Calculated properties

Pt$_5$SSe$_9$ (P3m1), neutral selenium vacancy (site 1 of 9), 45 atoms per supercell | DFT-r2SCAN | density of states within about 0.4 eV of the Fermi level: 0.227 states/eV per atom
La$_2$Rh$_4$Ge$_3$Si (P-4m2), silver-on-rhodium substitution (site 1 of 3), substituted fraction x = 1/16 | r2SCAN+D3(BJ)-ATM | density of states within about 0.4 eV of the Fermi level: 0.594 states/eV per atom
Sc$_2$AgSi$_2$ (P4/mbm) | BEEF-vdW | density of states within about 0.4 eV of the Fermi level: 0.493 states/eV per atom
In$_3$S$_4$ (Fd-3m) | vdW-DF-cx | density of states within about 0.4 eV of the Fermi level: 0.335 states/eV per atom
YCuSi (P4/nmm), neutral Y vacancy, 24-atom cell | r2SCAN+SOC | density of states within about 0.4 eV of the Fermi level: 0.378 states/eV per atom
Ni$_2$In$_3$ (P-3m1), sodium-on-nickel substitution, substituted fraction x = 1/12 | DFT (LDA) | density of states within about 0.4 eV of the Fermi level: 0.356 states/eV per atom
MnFe$_3$Te$_4$ (P-43m) | AM05 (remark: not the ground state) | density of states within about 0.4 eV of the Fermi level: 1.183 states/eV per atom | spin polarisation near the Fermi level: -36.21 % | largest spin moment on one atom: 1.960 μB
α′-Ag$_3$In (Pm-3m), magnesium-on-indium substitution, substituted fraction x = 1/8 | DFT (LDA) | density of states within about 0.4 eV of the Fermi level: 0.299 states/eV per atom
Mn$_3$Fe$_3$Ge$_2$ (P-6m2) | r2SCAN+rVV10 | density of states within about 0.4 eV of the Fermi level: 0.726 states/eV per atom | spin polarisation near the Fermi level: -33.94 % | largest spin moment on one atom: 3.412 μB
TaSiC2 (Cm), Ge substituting for Si (site 1 of 2), 1 in 12 | HISS | density of states within about 0.4 eV of the Fermi level: 0.239 states/eV per atom
SrPt$_2$GaAl (I-4m2) | DFT-PBEsol | density of states within about 0.4 eV of the Fermi level: 0.460 states/eV per atom
CaPd$_4$Ga$_6$ (P-6m2) | DFT-PBEsol | density of states within about 0.4 eV of the Fermi level: 0.356 states/eV per atom
Y$_2$Pt$_3$ZnGa$_4$ (C222), gold-on-platinum substitution (4-fold site), substituted fraction x = 1/9 | DFT-HSE06 | density of states within about 0.4 eV of the Fermi level: 0.410 states/eV per atom
VCr$_2$Mn (I4/mmm), cadmium-on-manganese substitution, substituted fraction x = 1/8 | DFT-HSE06 | density of states within about 0.4 eV of the Fermi level: 0.397 states/eV per atom
LaIr$_3$Pt$_2$ (P6/mmm), barium-on-lanthanum substitution, substituted fraction x = 1/6 | r2SCAN+rVV10+SOC | density of states within about 0.4 eV of the Fermi level: 0.833 states/eV per atom
CaAg$_2$GeSi (I4mm) | WC | density of states within about 0.4 eV of the Fermi level: 0.317 states/eV per atom
VCuGa$_2$ (P4/mmm), neutral antisite vanadium on the gallium sublattice, 32 atoms per supercell | HISS | density of states within about 0.4 eV of the Fermi level: 0.237 states/eV per atom
La$_3$UAs$_4$ (Pm-3m) | DFT-r2SCAN | density of states within about 0.4 eV of the Fermi level: 0.509 states/eV per atom | spin polarisation near the Fermi level: 79.71 % | shear modulus (Hill average): 45.00 GPa | Young's modulus (Hill average): 111.0 GPa | largest spin moment on one atom: 2.577 μB | energy of mixing from UAs and LaAs in the Fm-3m structure: 6.416 meV/atom
Ti2AlN (P63/mmc), Cl substituting for N, 1 in 8 | DFT-r2SCAN | density of states within about 0.4 eV of the Fermi level: 0.441 states/eV per atom
Nb$_2$Mo$_3$N$_5$ (P-6m2), sulfur-on-nitrogen substitution (site 3 of 3), substituted fraction x = 1/20 | DFT-r2SCAN | density of states within about 0.4 eV of the Fermi level: 0.406 states/eV per atom
NbAu$_2$ (P6/mmm), platinum-on-gold substitution, doped with 3.12% platinum | r2SCAN+SOC (remark: doubtful: the cells may differ in a second way, such as a distortion that only some of them made, so their differences needn't come from the stated change) | density of states within about 0.4 eV of the Fermi level: 0.335 states/eV per atom
Mg$_2$Sc$_6$CO (Fm-3m), zinc-on-magnesium substitution, substituted fraction x = 1/6 | vdW-DF2 | density of states within about 0.4 eV of the Fermi level: 0.928 states/eV per atom
Sc$_2$GeTe (R3m), antimony-on-tellurium substitution, substituted fraction x = 1/7 | DFT (LDA) | density of states within about 0.4 eV of the Fermi level: 0.441 states/eV per atom
antiperovskite tetramanganese nitride (Pm-3m), silver-on-manganese substitution (12-fold site), substituted fraction x = 1/32 | optPBE-vdW | density of states within about 0.4 eV of the Fermi level: 1.215 states/eV per atom | spin polarisation near the Fermi level: 11.62 % | net spin moment of the cell: 90.1 μB | largest spin moment on one atom: 3.628 μB